With PET-MAD-S 1.6 (machine-learned potential), we obtain for Hg2ZnSTe2 (Cm, No. 8) a lowest optical phonon at the zone centre (negative if imaginary) of 23.84 cm⁻¹.
Calculations on Cu3Au2Sn (C2/m, No. 12) with WC yield a computed band gap of 0.00 eV.
Calculations on Ta4Nb2C3 (P3m1, No. 156) with HSE12s+SOC yield a computed band gap of 0.00 eV.
With optB86b-vdW, we obtain for In3AlP3As (R3m, No. 160) (remark: doubtful: it includes the strain energy of another functional's geometry) a formation energy of -0.27 eV/atom.
Calculations on Y6Cr2InN3 (C2/m, No. 12) with HSE06 hybrid DFT (remark: not the ground state) yield a volume of 20.7 Å³/atom.
Calculations on Hg6S2Te3Se (P1, No. 1) with Stillinger-Weber (force field) yield a bulk modulus of 50 GPa.
With HSE06 hybrid DFT, we obtain for RbNaMg2As2 (P4mm) (on the lattice of KNaMg2As2) a computed band gap of 1.68 eV.
Calculations on CoZn2 (P-3m1) with HSE06 hybrid DFT yield a bulk modulus of 90 GPa.